PrFe3(BO3)4 in R32, neutral O vacancy, O-rich by r2SCAN+U → formation enthalpy 3.9 eV
Bi3Ga5O12 in Ia-3d, cubic, neutral Ga vacancy defect (Vac_Ga), Ga-rich regime by r²SCAN → formation enthalpy 7.3 eV
Ca3GeN3 in R-3, rhombohedral, neutral N vacancy defect (Vac_N), N-rich regime by r²SCAN → formation enthalpy 2.2 eV
Ag2SiSeS2 in Imm2, neutral Ag vacancy, Ag-rich by r2SCAN+rVV10 → formation enthalpy 0.3 eV
K2Dy4Cu4S9 in C2/m, neutral Cu vacancy, Cu-rich by r²SCAN → formation enthalpy 0.5 eV
tetragonal AIS, neutral Ag vacancy defect (Vac_Ag), Ag-rich regime by r2SCAN+rVV10 → formation enthalpy 1.0 eV
In5As3Se3 in P31m, trigonal, neutral Se vacancy defect (Vac_Se), Se-rich regime by r²SCAN → formation enthalpy 2.3 eV
chrysoberyl-type beryllium chromite, neutral Cr vacancy defect (Vac_Cr), Cr-rich regime by r²SCAN → formation enthalpy 6.5 eV
Li3Nb4VO12 in P1, triclinic, neutral O vacancy defect (Va_O), O-rich regime by r²SCAN → formation enthalpy 5.8 eV
CuAlOS in P21/c, neutral Cu vacancy, Cu-rich by r²SCAN → formation enthalpy 0.1 eV
BaPt5 in P6/mmm, hexagonal, neutral Ba vacancy defect (Vac_Ba), Ba-rich regime by r²SCAN → formation enthalpy 5.2 eV
K2Pb2Ge2O7 in P-3, neutral O vacancy, O-rich by r²SCAN → formation enthalpy 3.5 eV
Ge5Te6 in R-3m, rhombohedral, neutral Te vacancy defect (Vac_Te), Te-rich regime by r2SCAN+D4 → formation enthalpy 0.7 eV
CuHg2AlSe4 in I-4, tetragonal, neutral Hg vacancy defect (Vac_Hg), Hg-rich regime by r2SCAN+rVV10 → formation enthalpy 1.0 eV
HgRh2S4 in Fd-3m, neutral Rh vacancy, Rh-rich by r²SCAN → formation enthalpy 4.2 eV
CsSnSbTe3 in P21/m, monoclinic, neutral Te vacancy defect (Vac_Te), Te-rich regime by r2SCAN+rVV10 → formation enthalpy 1.7 eV
Magnéli phase V5O9 in P-1, triclinic, neutral O vacancy defect (Va_O), O-rich regime by r²SCAN → formation enthalpy 4.2 eV